Calculated properties

At the r2SCAN+rVV10 level, orthorhombic TlCl [Cmcm, no. 63] shows a magnetization M of 0.00 μ_B/atom.
At the DD-RSH-CAM with spin-orbit coupling level, rhombohedral TlAsO₃ [R3̄, no. 148] shows a calculated bandgap energy of 5.40 eV.
At the DFT (PBEsol) level, trigonal Bi₂PtPd [P3̄m1, no. 164] shows a ρ(300 K) of 11.9 μΩ-cm.
According to r2SCAN meta-GGA, rhombohedral HgSrO₂ [R3̄m, no. 166] has a r2SCAN high-frequency relative permittivity of 3.57.
At the r2SCAN meta-GGA level, trigonal HfNiTe₂ [P3m1, no. 156] shows a mean atomic volume of 26.7 Å3/atom.
At the Boltzmann equation in PET-MAD, on a structure that the potential relaxed and DFT didn't level, trigonal HfZnN₂ [P3m1, no. 156] (temperature: 300) shows a MLIP-BTE fraction of phonon thermal conductivity arising from intermode tunneling at 300 K of 2 %, a fraction of the scattering of heat-carrying phonons arising from four-phonon (4ph) processes at 300 K in a Boltzmann transport calculation with a machine learning interatomic potential (MLIP) of 7 % and a phonon mean free path at 50% cumulative lattice thermal conductivity at 300 K (BTE, machine-learning potential) of 51.2 nm.
At the HSE06 hybrid DFT level, tetragonal AgBTe₂ [I4̄2d, no. 122] shows a calculated minimum direct band gap of 1.82 eV.
At the r2SCAN+rVV10 level, orthorhombic Sn₂IF₃ [Cmcm, no. 63] shows a mass per unit volume of 5.30 g/cm^3, an energy relative to competing phases of -6 meV per atom and an E_coh of 3.82 eV/atom.
At the r2SCAN+rVV10 level, tetragonal TaSiTe [P4/nmm, no. 129] shows an integrated solar absorptance A_sol of an optically flat surface of 58 %, a localized surface plasmon resonance quality factor −ε1/ε2 at 633 nm of 0.00, a spectral reflectance at 633 nm of 36 %, a daylight transmittance at a film thickness of 10 nm of 41 %, a difference in %R between polarizations (λ = 633 nm) of 1 points and an ωp,mid/ωp,max (principal values) of 1.
At the r2SCAN meta-GGA level, orthorhombic HgAg₂I₄ [Pmn2₁, no. 31] shows an energy relative to competing phases of 27 meV per atom.
At the r2SCAN+rVV10 level, trigonal HgCsCl₃ [P3₂21, no. 154] shows a mass per unit volume of 4.74 g/cm^3, an energy relative to competing phases of -9 meV per atom and an E_coh of 2.59 eV/atom.
According to r2SCAN meta-GGA, hexagonal HgBaO₂ [P6₃22, no. 182] has a calculated EP at the smallest direct gap of 0.01 eV.
According to phonons alone in PBEsol, at 300 K, tetragonal InCuPd₄Si [P4/mmm, no. 123] has an electron λ_mfp(300 K) of 25.2 nm.
According to HSE06 hybrid DFT, triclinic SnK₂H₂S₃ [P1, no. 1] has a calculated minimum direct band gap of 2.90 eV.
According to HSE06 hybrid DFT, orthorhombic CaTlBr₃ [Cmcm, no. 63] has a calculated minimum direct band gap of 4.69 eV.
At the r2SCAN+rVV10 level, Sr2RuH6 [Fm-3m] shows a formation energy per atom of -0.71 eV/atom.